Simulation summary

rev-vdW-DF2 on r2SCAN+rVV10 geometries gives the reaction Si-OH + H2 → Si-H + H2O of one molecule with one Si-OH bond in non-crystalline SiO$_2$ with 1 mol of OH per 6 mol of Si (simulation cell Si$_{36}$O$_{75}$H$_6$) (lowest of all such bonds tested) (remark: the same calculation in r2SCAN+rVV10 missed its lab check on reaction energies; the glass is a bond-switching model) a reaction energy (from the free gas and the empty glass, with the by-product removed to the gas, negative if favourable) of 0.87 eV.
ωB97M-V/SMD//B3LYP-D4 predicts that the first transition state in the aqueous cleavage of the Si-N bond of Si(OH)2-NH in the ring Si(OH)2NH(SiH2NH)3 (a cluster model of silicon nitride) by OH⁻ (3 further explicit waters, etchant at 1 mol/L, associative path; at this point: Si-O forms and H transfer) has a Si-N Wiberg bond order (bond to the leaving group) of 0.74, an intrinsic atomic orbital charge on the central Si of 1.80 e, an intrinsic atomic orbital charge on the leaving N of -1.19 e and a Si-O Wiberg bond order (forming bond) of 0.18.
optB86b-vdW on r2SCAN geometries predicts that Ga diffusion via vacancies in Ti-Al compound TiAl$_3$ (space group I4/mmm) (Al-site substitutional–vacancy pair, vacancy also on the Al site) (remark: not checked against measurements; a lower resting form in this method isn't counted) has a solute-vacancy binding energy (positive if they attract) of 0.01 eV.
scalar-relativistic MP2 predicts that an isolated pair of neutral Ti and Te atoms (lowest electronic state found, head-on collision, by centre-of-mass energy) (remark: not checked against measurements; less sure, as one determinant describes the pair poorly) has a distance of closest approach (at 30 eV) of 1.430 Å.
rev-vdW-DF2 predicts that the reaction Ru(Me-amd)* + H* → Ru* + HMe-amd* on Ru(0001) (HMe-amd: N,N'-dimethylacetamidine, Me-amd: N,N'-dimethylacetamidinate) (remark: the saddle is only one stage's, and another may be higher; DFT didn't follow the whole path) has a Ru-N distance in the transition state (breaking bond) of 3.19 Å, a N-H distance in the transition state (forming bond) of 1.05 Å, a magnitude of the transition state's imaginary frequency (rigid slab) of 43 cm-1, a net Bader charge on the adsorbate in the transition state of -0.11 e and a zero-point correction to the forward barrier of 0.11 eV.
r2SCAN predicts that C on O's site next to interstitial H in monoclinic HfO2 (space group P21/c) (on the O site with 3 Hf neighbours at a mean 2.08 Å, net spin 0 μB at charge +3 and 1 μB at charge +2, in a metastable form at charge +2) (remark: it has rearranged away from the named sites; one charge is never the lowest (negative U); such values missed their lab check) has a relaxation energy (charge +3, from the geometry of charge +2) of 1.13 eV, a Huang Rhys factor (charge +3, from the geometry of charge +2) of 37, an effective phonon energy (charge +3, along the +3/+2 configuration coordinate) of 25 meV and an effective phonon energy (charge +2, along the +3/+2 configuration coordinate) of 25 meV.
r2SCAN-D4//PBE0-D3(BJ) gives the gas-phase reaction GeH3Ph → GeH3 + Ph (remark: not checked against measurements) a bond dissociation enthalpy at 298 K of 335.1 kJ/mol.
harmonic transition-state theory on r2SCAN+rVV10//rev-vdW-DF2 gives the reaction cyclo[CH(SiH2)CHCHCHCH]* → (Cp)* + SiH2* on Sc/Si-terminated ScSi(010) (axes c < a < b) (remark: the same calculation in rev-vdW-DF2 missed its lab check on barriers; the program warned about an electronic state) a log10 of the forward rate constant in s⁻¹ (200 °C) of 9.6, a log10 of the forward rate constant in s⁻¹ (300 °C) of 10.2, a log10 of the forward rate constant in s⁻¹ (400 °C) of 10.6 and a log10 of the backward rate constant in s⁻¹ (300 °C, per site at unit coverages) of 1.6.
DLPNO-CCSD(T)/CBS//B3LYP-D4 plus ωB97M-V/SMD solvation gives the aqueous oxidation of the Si-As bond of SiH2(OH)-AsH2 (a cluster model of arsenic-doped silicon) by H2O2 (reactants plus 3 explicit H2O, etchant conc. 1 M, multistep oxidative route) (remark: this method missed its lab check) a Gibbs energy barrier at 25 °C (largest rise from the reactants or any minimum reached first) of 104.3 kJ/mol and a log10 of the Eyring rate per bond in s⁻¹ (25 °C, 1 mol/L of etchant) of -5.5.
a collision-limit estimate on r2SCAN-D4//PBE0-D3(BJ) gives the gas-phase reaction SnMe3(SMe) → SnMe3 + SMe (remark: not checked against measurements) a log10 of an upper bound on the high-pressure rate constant in s⁻¹ (200 °C) of -13.2, a log10 of an upper bound on the high-pressure rate constant in s⁻¹ (300 °C) of -7.7 and a log10 of an upper bound on the high-pressure rate constant in s⁻¹ (400 °C) of -3.8.
rev-vdW-DF2 predicts that hydrogen transfer from adsorbed CH$_2$CH to the Si-terminated (10$\bar{1}$1) surface of hexagonal MoSi$_2$ to form adsorbed C$_2$H$_2$ (remark: this method missed its lab check; the saddle has no imaginary mode on a rigid slab; the barrier may be too low, as DFT didn't follow the whole path) has an activation barrier from the adsorbed reactant of 0.81 eV.
HSE06 (relaxed in HSE06) predicts that a single Cl-for-O substitution in an amorphous oxide with cation composition In:Ga:Zn = 3:2:1 (O site with Ga, Zn and In neighbors at 1.82, 1.88 and 2.14 Å in the pristine host, Fermi level at the CBM, relative to ½Cl$_2$ and ½O$_2$) (remark: a learned potential made the glass; not checked against measurements; one site in one model) has a formation energy (charge +1) of 2.15 eV and a formation energy (charge -1) of 4.03 eV.
r2SCAN+rVV10 predicts that the polar Pca2₁ phase of ZrO$_2$ with 6.25 cat.% Al and compensating vacancies on 1.56% of O sites ((111) film, -1% biaxial strain, Zr$_{30}$Al$_2$O$_{63}$ SQS cell, single domain, axis 1 = long axis, axis 3 ∥ P (fluorite reference)) (remark: the polar phase is strongly distorted) has a clamped-ion elastic constant C33 of 451 GPa.
ωB97M-V//ωB97X-D3(BJ) predicts that electron-attachment-induced OH loss from gas-phase Sn(OH)$_4$ giving Sn(OH)$_3$⁻ (remark: not checked against measurements) has a thermochemical threshold energy at 0 K of 0.74 eV.
r2SCAN gives an O atom (bonded to 4 In; 3.60 Å from the defect) at interstitial H (charge +1; as a hydroxyl; nearest metals Zn at 2.5 Å, In at 2.5 Å, In at 2.6 Å, Ga at 2.7 Å and In at 3.1 Å) in amorphous 2:1:1 indium-gallium-zinc oxide (remark: such values missed their lab check; a learned potential made the glass; the sign means little, as η is near 1) a quadrupole coupling C_Q of ¹⁷O of -2.42 MHz and a field-gradient asymmetry η of 0.95.
HSE06 (partly with r2SCAN force constants) + T-matrix and Boltzmann transport gives a Ge$_{\mathrm{As}}$ center in cubic BAs (space group F$\bar{4}$3m) (net charge -1 per defect, number density 1 x 10^20/cm^3, scattering by free charge carriers excluded) (remark: the same calculation in r2SCAN missed its lab check on dopants that give free carriers; the change in the bonds probably reaches beyond the atoms calculated) a mean phonon-defect scattering rate from the mass change alone (1.5 THz) of 0.00021 ns⁻¹, a mean phonon-defect scattering rate from the mass change alone (2 THz) of 0.00070 ns⁻¹, a mean phonon-defect scattering rate from the mass change alone (3 THz) of 0.0045 ns⁻¹, a mean phonon-defect scattering rate from the mass change alone (4 THz) of 0.025 ns⁻¹, a mean phonon-defect scattering rate from the mass change alone (6 THz) of 0.19 ns⁻¹ and a mean phonon-defect scattering rate from the mass change alone (8 THz) of 0.25 ns⁻¹.
LAK predicts that Al on Hf's site in a stack of amorphous HfO2 between Ti3AlC(001) electrodes (2.9 Å from the electrode's outer plane at interface 1, at a site bonded to 1 Al + 5 O, 7.2×10¹³ per cm²) (remark: one site in one model; includes a wider rearrangement of the stack; another form of the defect shifts it differently; only its sign was checked against measurements) has a shift of the electron barrier (positive if the effective work function rises) of -0.19 eV.
PBE0-D3(BJ)//ωB97X-D3(BJ) gives the gas-phase dissociative electron attachment e⁻ + Si(OMe)3(O2CH) → Si(OMe)3⁻ + O2CH (remark: not checked against measurements) a thermochemical threshold energy at 0 K of 3.90 eV.
transition-state theory on ωB97M(2)//PBE0-D3(BJ) predicts that the gas-phase reaction Si(vinyl)(NMe2)3 → SiH(NMe2)3 + C2H2 (remark: not checked against measurements) has a log10 of the high-pressure rate constant in s⁻¹ (200 °C) of -27.5, a log10 of the high-pressure rate constant in s⁻¹ (300 °C) of -20.3 and a log10 of the high-pressure rate constant in s⁻¹ (400 °C) of -15.2.
PBEsol on r2SCAN+rVV10 geometries gives a short-circuited thin-film capacitor of (001)-oriented P4mm PbTiO$_3$ contacted by the SrO planes of two SrRuO$_3$(001) electrodes (monodomain ferroelectric of 17 cation planes with TiO$_2$ terminations, biaxially strained by -2%, cubic-perovskite-type SrRuO$_3$ epitaxially strained to it, atomically sharp interfaces) (remark: the same calculation in r2SCAN+rVV10 missed its lab check; sensitive to spin; carriers spilled into the film in r2SCAN+rVV10, so barriers and fields reflect a pinned band edge, not the interface; includes any change in the interface's bonding) a change in the electron barrier on polarization switching (pointing away from the electrode minus toward it) of 1.91 eV.
DD-RSH-CAM gives a Rh$_{\mathrm{W}}$ center in 2H-WSe$_2$ (space group P6$_3$/mmc) (remark: less sure for a partly filled d or f shell; a charge may not be stable) a transition level above valence band (-1/-2) of 1.40 eV and a transition level below conduction band (-1/-2) of 0.11 eV.
optB88-vdW//rev-vdW-DF2 gives an adlayer of NH3 on Ni(111) (0.85 nm² cell) (remark: not checked against measurements; at best metastable in rev-vdW-DF2) a mean adsorption energy per adsorbate (negative if bound) (7.1 per nm²) of -0.47 eV.
transition-state theory on r2SCAN+rVV10 predicts that one CO2 molecule in porous organosilicate glass (SiCOH) with two methyl groups to three Si (modelled as Si27C18O45H54) (at one cell's bottleneck, centred 2.64 Å from the nearest atom of the undisturbed glass, closest contact C to H 2.75 Å) (remark: not checked against measurements; the glass is a bond-switching model; one of the path's saddles is unconfirmed, so the barrier may be too low; a lower path may be missing; uncertain by an order of magnitude or more; a real film may be far more permeable) has a log10 of the permeability in mol/(m s Pa) (that cell's, dilute gas, 200 °C) of -12.0 and a log10 of the permeability in mol/(m s Pa) (that cell's, dilute gas, 400 °C) of -12.3.
ωB97M-V//ωB97X-D3(BJ) gives the gas-phase dissociation VCl3I⁻ → VCl2I⁻ + Cl (remark: not checked against measurements; unsure, as CCSD(T) disagrees) a dissociation energy at 0 K of 3.91 eV.
r2SCAN gives a Zn$_{\mathrm{Si}}$ center in 4H-SiC (space group P6$_3$mc) (most stable geometry for each charge state) (remark: the spin is unsure; not checked against measurements) a transition level above valence band (0/-1) of 0.58 eV, a pressure coefficient of the transition level's height above the valence band (0/-1) of 2 meV/GPa and a pressure coefficient of the transition level's depth below the conduction band (0/-1) of 0 meV/GPa.
r2SCAN+rVV10 gives Ga substitutional at the S site of freestanding single-layer 2H-MoS$_2$ (remark: such values missed their lab check) a transition level above valence band (+1/0) of 0.46 eV, a transition level below conduction band (+1/0) of 1.31 eV, a transition level relative to the vacuum level (+1/0) of -5.70 eV, a transition level above valence band (0/-1) of 1.43 eV, a transition level below conduction band (0/-1) of 0.34 eV and a transition level relative to the vacuum level (0/-1) of -4.73 eV.
ωB97M-V//ωB97X-D3(BJ) gives the gas-phase dissociation Al(vinyl)3⁻ → Al(vinyl)2⁻ + C2H3 (remark: not checked against measurements) a dissociation energy at 0 K of 2.96 eV.
r2SCAN-D4//ωB97X-D3(BJ) gives the gas-phase DEA reaction BCl(OH) + e⁻ → B(OH) + Cl⁻ (remark: not checked against measurements) a thermochemical threshold energy at 0 K of -0.03 eV.
RPBE on r2SCAN+rVV10 geometries gives one Al adatom on free-standing monolayer h-BN with a tetravacancy (one N and its three neighbours removed) with O substituted at all 6 rim sites (remark: the same calculation in r2SCAN+rVV10 missed its lab check) a binding energy (at its deepest site, against the free atom, positive if bound) of 0.01 eV, an energy relative to the free atom (at the transition state for passing through) of 0.83 eV, an energy relative to an adatom on the pristine sheet (at its deepest site) of -0.05 eV and an energy relative to an adatom on the pristine sheet (at the transition state for passing through) of 0.78 eV.
ωB97M-V without VV10//ωB97X-D3(BJ) gives gaseous SiMe2(iPr) (name: isopropyldimethylsilicon) (remark: not checked against measurements) a mean static electronic polarizability of 14.3 Å³.
LC-ωPBE-D3(BJ)/SMD//B3LYP-D4 gives the aqueous cleavage of the Si-O bond of Si(OH)2F-OSiH3 (a cluster model of SiO2) by OH⁻ (no further explicit waters, etchant at 1 mol/L, associative path) (remark: this method missed its lab check; with so few waters the separated reactants lie too high, so the etchant seems too reactive) a Gibbs energy barrier at 25 °C (largest rise from the reactants or any minimum reached first) of 57.9 kJ/mol and a log10 of the Eyring rate per bond in s⁻¹ (25 °C, 1 mol/L of etchant) of 2.6.
ωB97M-V//ωB97X-D3(BJ) gives gaseous WEtF5 (name: ethylpentafluorotungsten) (remark: not checked against measurements) a vertical ionization energy of 11.14 eV, an adiabatic ionization energy of 9.70 eV, a vertical electron affinity of 2.35 eV, an adiabatic electron affinity of 2.90 eV and an anion vertical detachment energy of 3.49 eV.